Within PBEsol, a 2D sheet of Bi3Sb3Se3Te2S4 is found to have an electron affinity of 4.89 eV.
Within PBEsol, a neutral Al-on-P antisite (site 3 of 3) in Ga4Al2P3As3 (P3m1) (supercell size: 36 atoms, reference: pure elements) (remark: doubtful) is found to have a formation energy of 3.14 eV.